Simulation summary

## amorphous Ga-Zn oxide (Ga:Zn = 5:1), O atom (bonded to 2 Ga and 1 Zn; 2.54 Å from the defect) at interstitial H (charge -1; as H on metal; nearest metals Zn at 1.7 Å, Ga at 1.7 Å, Zn at 2.8 Å, Ga at 3.1 Å and Ga at 3.1 Å)
r2SCAN results
remark: such values missed their lab check; a learned potential made the glass; usually not the lowest form at this charge
electric quadrupole coupling constant C_Q of the O-17 nucleus: 5.43 MHz
quadrupole asymmetry parameter η: 0.76

## polar Pca2₁ Hf₀.₅Zr₀.₅O₂ with cation-site fractions of 6.25% Al and 3.12% W, stress-free, one quasi-random Zr15Hf14Al2WO64 cell, uniform polarization reversal with the polar and spacer layers swapping roles
PBEsol results
remark: not checked against measurements
energy of the polarization-reversed state with respect to the starting state, for a fixed dopant arrangement: 9.5 meV per formula unit
switched charge density along c divided by two (Ps): 45.6 μC cm⁻²

## (001) MgO/ZnO superlattice in the rock-salt structure, 3 and 1 cation planes in turn, stress-free, space group P4/mmm, pseudocubic axes a ≤ b
LDA results
remark: the same calculation in PBEsol on the r2SCAN+rVV10 structure missed its lab check
optical dielectric constant ε_opt (E ∥ a): 3.61
ε^∞_bb: 3.61
optical-frequency dielectric constant for E ∥ c: 3.51

## amorphous InZnO_x (In/Zn = 5/1), O atom (bonded to 3 In at 2.04 to 2.14 Å), defect-free, quenched sample 5
HSE06 on r2SCAN geometries results
remark: such values missed their lab check; a learned potential made the glass
electric quadrupole coupling constant C_Q of the O-17 nucleus: 4.80 MHz

## H-covered Ru(0001) (θ = 1 ML, fcc sites), C atom (in a molecule with no bond to the surface; bonded to H and 2 C; one of 4 alike) of intact adsorbed benzotriazole, coverage 0.99 per nm²
r2SCAN on r2SCAN+rVV10 geometries results
Bader effective charge of carbon in the ground state: 0.00 e
spread of the C 1s initial-state shifts across like atoms (highest minus lowest): 0.28 eV

## interstitial H at the interface between SiO₂ and Si₀.₅Ge₀.₅(001) strained to the Si lattice, 8.6 Å into the Si0.5Ge0.5 from interface 1, bonded to 1 Ge + 1 Si at charge +1, bonded to 1 Si at charge -1
r2SCAN results
remark: one site in one model; a metastable level in HSE06; includes a wider rearrangement of the stack; the same calculation in HSE06 missed its lab check
ε(+1/0) − E_VBM, Si₀.₅Ge₀.₅: 0.29 eV

## amorphous GaZnO_x (Ga/Zn = 2/1), O atom (bonded to 3 Ga; 3.24 Å from the defect) at interstitial H (charge -1; as a hydroxyl; nearest metals Ga at 2.5 Å, Ga at 2.7 Å, Ga at 3.1 Å, Ga at 3.3 Å and Ga at 3.3 Å)
LAK on r2SCAN geometries results
remark: such values missed their lab check; a learned potential made the glass; metals trap two of the electrons; includes a lasting rearrangement of the glass
electric quadrupole coupling constant C_Q of the O-17 nucleus: 5.48 MHz

## bare Si(100) in the p(2×2) buckled-dimer reconstruction, Si atom (in C4H12NSi; bonded to 2 H and N, and to Si of the surface) of reacted SiH2(NEt2)2 (split into C4H12NSi (on Si) and C4H10N (on Si)), coverage 0.42 per nm²
r2SCAN ΔSCF on r2SCAN+rVV10 geometries results
remark: not checked against measurements; other products may be lower
ΔEB(Si 2p3/2) referenced to Si bonded to 2 H and 2 N in gas-phase SiH2(NEt2)2: 0.04 eV
initial-state part of the Si 2p3/2 shift (relative to Si bonded to 2 H and 2 N in gaseous SiH2(NEt2)2): 2.18 eV
final-state (screening) part of the Si 2p3/2 shift (relative to Si bonded to 2 H and 2 N in gaseous SiH2(NEt2)2): -2.14 eV

## amorphous InZnO_x (In/Zn = 2/1), In atom (bonded to 5 O; 3.60 Å from the defect) at an O vacancy (charge +2; the missing O was bonded to 3 In; nearest metals In at 2.3 Å, In at 2.3 Å, In at 2.4 Å, Zn at 3.1 Å and In at 3.6 Å)
r2SCAN results
remark: such values missed their lab check, which had only other elements; a learned potential made the glass
¹¹⁵In NQCC (C_Q): 232 MHz
quadrupole asymmetry parameter η: 0.86

## SiH₂I₂* → SiH₂I* + I* on Co/Si-terminated CoSi(100) with 3.4 preadsorbed CH₂CHCH₂ per nm², 1.17 nm² cell
harmonic transition-state theory on rev-vdW-DF2 results
remark: this method missed its lab check on clean surfaces' barriers; the layer rearranges into a higher form than its reference, and a lower one may exist; it may split as it lands; the barrier may be too high, as the path starts above the reactants' lowest state
lg(k_fwd/s⁻¹) at 200 °C: 5.3
lg(k_fwd/s⁻¹) at 300 °C: 6.5
lg(k_fwd/s⁻¹) at 400 °C: 7.4

## hydroxylated β-Ga₂O₃(010) surface with 5.8 terminal and 5.8 bridging OH groups per nm², surface Ga atom (bonded to 5 O, and to O of the adsorbate; 1.8 Å below the adsorbate-free surface's top heavy atom) beside the adsorbed product of the step O-GaMe2* + O3 → O-GaMe(OOOMe)* (earlier: GaMe3 binds at O-H and loses Me as CH4), coverage 0.73 per nm²
r2SCAN ΔSCF on r2SCAN+rVV10 geometries results
remark: its lab check passed, but had no case like this; its calibration, in a metal, may not carry over; the product may have lower forms
Ga 2p3/2 binding energy (referenced to the vacuum level of the adsorbate-free surface, calibrated to one measured line): 1122.31 eV

## atomic C on the Ni-terminated δ-Ni2Si(100) surface, axes b < a < c, 1.9 C atoms/nm², most stable site
rev-vdW-DF2 results
C height above the topmost atoms of the clean surface: 0.42 Å
closest carbon–nickel contact distance: 1.80 Å
closest carbon–silicon contact distance: 2.01 Å
Bader charge of the carbon atom: -0.91 e

## an extra Rh atom in organosilicate glass (SiCOH) with CH2 as a quarter of its bridges, charge -1, Fermi level at mid-gap, mean over cells' lowest sites
r2SCAN results
remark: not checked against measurements; the glass is a bond-switching model
solution energy with bulk rhodium as the reference state: 3.91 eV
solution energy with a gas-phase Rh atom as reference: -1.49 eV

## zincblende InP, Si on the In site paired with O on the P site, in its lowest form at each charge
DD-r2SCAN results
(+2/0) level relative to the valence band maximum: 0.71 eV
pressure coefficient of the (+2/0) charge transition level with respect to the valence band edge: -66 meV/GPa
linear pressure coefficient of E_CBM − ε(+2/0): 154 meV/GPa

## AlCl3 adsorbed on Al/Sc-terminated Al3Sc(111) precovered with 4.3 N(CH3)2 per nm², 1.16 nm² cell
RPBE//rev-vdW-DF2 results
remark: the same calculation in rev-vdW-DF2 missed its lab check on clean surfaces; the layer rearranges into a higher form than its reference, and a lower one may exist; it binds differently on the clean surface
ΔΔE_ads vs. clean surface (positive = weaker binding): 1.15 eV

## amorphous InGaZnO_x (In/Ga/Zn molar ratio 2/1/3), O atom (bonded to 1 In, 1 Ga and 1 Zn; 3.79 Å from the defect) (the lower in coupling of 2 such) at interstitial H (charge +1; as a hydroxyl; nearest metals Zn at 2.5 Å, Zn at 2.5 Å, Zn at 2.6 Å, In at 2.7 Å and In at 3.2 Å)
HSE06 on r2SCAN geometries results
remark: such values missed their lab check; a learned potential made the glass; includes a lasting rearrangement of the glass
electric quadrupole coupling constant C_Q of the O-17 nucleus: 5.03 MHz

## In dangling bond with two As and one O back bonds near the interface between HfO₂ and In-terminated InAs(001), 0.3 Å into the InAs from interface 1, the upper cation-terminated (001) face of InAs against HfO2, total charge 0, reaction: among the atoms of In• + HF, a step that breaks As-In and F-H and forms As-H
r2SCAN results
remark: one path at one site in one model; not checked against measurements
relative energy of the initial state (zero: separated neutral dangling bond and HF gas molecule): -0.18 eV
FS energy referenced to the separated reactants, neutral dangling bond and gas-phase HF: -0.58 eV

## amorphous In-Zn oxide (In:Zn = 1:5), O atom (bonded to 4 Zn; 3.93 Å from the defect) at interstitial H (charge -1; as a hydroxyl; nearest metals Zn at 2.4 Å, Zn at 2.4 Å, Zn at 2.4 Å, Zn at 2.6 Å and Zn at 2.7 Å)
HSE06 on r2SCAN geometries results
remark: such values missed their lab check; a learned potential made the glass; metals trap two of the electrons, and in HSE06 such forms are almost never as stable as charge +1; includes a lasting rearrangement of the glass; the sign means little, as η is near 1
electric quadrupole coupling constant C_Q of the O-17 nucleus: -1.55 MHz

## Ti substituting for Cu at the coincidence interface of Al-terminated θ-CuAl2(001) with Ti(0001), one solute atom per 1.08 nm², matched at 3:15 surface cells, rotated by 15°, Ti strained by 0.1% and -3.6%
RPBE results
remark: not checked against measurements; an idealized interface, with no sites tried inside the Ti; the partner has distorted; the interface was relaxed in a higher electronic state; the solute relaxes over 1 Å off that site
ΔE_seg for the lowest-energy segregation site, bulk CuAl₂ substitutional reference (negative = attractive): -1.05 eV

## clean m-HfO₂(1̄11), C atom (bonded to 3 H and N; one of 3 alike) of intact adsorbed NMe3, coverage 0.76 per nm²
r2SCAN on r2SCAN+rVV10 geometries results
Bader effective charge of carbon in the ground state: 0.26 e
C Bader charge (core-hole state, incl. hole charge): -0.82 e
Bader electron gain ΔN of the adsorbate in response to core ionization (overestimates the transferred charge): 0.14
spread of the C 1s initial-state shifts across like atoms (highest minus lowest): 0.32 eV

## the reactant complex of the gas-phase abstraction Rh(MeCp)(chd) + CH3 → Rh(cyclo[C(CH2)CHCHCHCH])(chd) + CH4, doublet; chd: 1,3-cyclohexadiene
ωB97X-D3(BJ) results
S_rel (298 K, 1 bar, separated reactants as zero): -103.0 J/(mol K)
sum of Hirshfeld atomic charges Σq over the fragment from reactant 1: 0.00 e
spin density summed over the first reactant's atoms: 0.03

## cubic ScAl (No. 221), Sn diffusion via vacancies, on Al's site, paired with a vacancy of Al
optB86b-vdW on r2SCAN geometries results
remark: the same calculation in r2SCAN missed its lab check; the whole cell distorts, so it may depend on the cell's size; an upper bound
Q at fixed vacancy concentration: 2.28 eV

## interstitial O in amorphous In-Ga-Zn oxide (In:Ga:Zn = 1:1:2), at a site where it rests at charge 0 as a peroxide ion, with O bonded to Ga at 1.97 Å, Ga at 2.05 Å, and O bonded to Ga at 1.92 Å, Zn at 1.95 Å
r2SCAN results
remark: a learned potential made the glass; not checked against measurements, and a related check on crystals missed; a single hole may be bound too weakly; one site in one model; includes a lasting rearrangement of the glass; a lower form of another sort isn't counted
(-1/-2) level's depth below the conduction band minimum: 1.13 eV
(-1/-2) level relative to the valence band maximum: 0.24 eV

## RhSi (Pnma), Li migration by the vacancy mechanism, on Si's site, paired with a vacancy of Si, axes b < a < c
optB86b-vdW on r2SCAN geometries results
remark: not checked against measurements; activation energies built on it missed their lab check
migration barrier Em (∥ [010]): 0.69 eV
upper bound on the 3D migration barrier: 1.68 eV
E_saddle,max (solute hops) − E_min (solute–vacancy pair): 0.36 eV

## α-Al2O3 (R-3c), La on Al's site next to a vacancy of O, charge -1, spin 1/2, about C1 symmetry, nucleus: O with 4 Al at 1.85 to 2.08 Å, 2.95 Å from the atom with the most spin
PBEsol on HSE06 geometries results
a_iso(¹⁷O): -27.2 MHz
¹⁷O anisotropic HFCC A_aniso (A∥ = A_iso + 2A_aniso): -3.47 MHz
electric quadrupole interaction constant eQV_zz/h of O-17: 1.78 MHz
net spin within the atom's Voronoi cell: 0.033 electrons

## amorphous Ga-Zn oxide (Ga:Zn = 1:1), Zn atom (bonded to 4 O; 3.97 Å from the defect) at an O vacancy holding one H (charge +1; as H on metal; the missing O was bonded to 2 Ga and 1 Zn; nearest metals Ga at 1.5 Å, Ga at 2.1 Å, Zn at 2.3 Å, Ga at 3.3 Å and Ga at 3.4 Å)
HSE06 on r2SCAN geometries results
remark: such values missed their lab check; a learned potential made the glass
QCC C_Q for Zn-67: -27.1 MHz

## 4H-SiC (No. 186), Si vacancy defect paired with S on the C site, 4H polytype, charge 0, spin 1, on the hexagonal site of C and the hexagonal site of Si, about Cs symmetry, nucleus: Si with 4 C at 1.83 to 1.91 Å, 1.83 Å from the atom with the most spin, mean of 2 alike, the lower in isotropic coupling's size of 2 such
PBEsol on HSE06 geometries results
net spin within the atom's Voronoi cell: 0.014 electrons

## InAlP₂:Be (P-4m2, [Be] = 6.8×10²⁰ cm⁻³, 6.25% of In sites), ordered alloy, periodic array of neutral dopants, at the undoped r2SCAN lattice, no spin-orbit coupling
LAK on r2SCAN geometries results
remark: the same calculation in HSE06 missed its lab check
optical mass for E ∥ c in the rigid-band model of the undoped crystal at matched hole density: 0.775 m₀
m*_opt ⊥ c (rigid-band model of the undoped host at the same hole density): 0.668 m₀

## reduced-density amorphous InGaZnO₄ (ρ = 5.53 g cm⁻³), O atom (bonded to 1 In and 3 Zn; 2.91 Å from the defect) at an O vacancy holding one H (charge -1; as H on metal; the missing O was bonded to 1 Ga and 2 Zn; nearest metals Zn at 1.2 Å, Zn at 1.8 Å, Ga at 1.9 Å, Zn at 3.3 Å and Ga at 3.8 Å)
LAK on r2SCAN geometries results
remark: such values missed their lab check; a learned potential made the glass; it may ionize in a larger cell; metals trap two of the electrons, and in HSE06 such forms are almost never as stable as charge +1
electric quadrupole coupling constant C_Q of the O-17 nucleus: 1.59 MHz

## dipolar dissociation (DD) channel e⁻ + Sb(NCO)₃ → [NCO]⁻ + [Sb(NCO)₂]⁺ + e⁻ (gas phase)
CCSD(T)//ωB97X-D3(BJ) results
remark: not checked against measurements
thermochemical threshold Eth(0 K): 7.84 eV

## NiAl (Pm-3m), randomly placed Mg atoms on Al sites, 11.8 per 100 lattice sites, or 24% of the Al sites, atoms at rest, averaged over directions
PBEsol + Kubo-Greenwood results
ρ_res: 6.0 μΩ cm
ρ_res/c (c = defect concentration): 0.51 μΩ cm per % of sites

## Ag on Ni's site in amorphous Ni60Nb40, mean over sites
r2SCAN results
remark: not checked against measurements; a learned potential made the glass; only 1 site gave a value; sites were chosen for an easy hop of the host's atom
dopant–vacancy pair binding energy, adjacent Ni vacancy, positive if attractive: 0.26 eV
Em (hop into adjacent Ni vacancy): 0.09 eV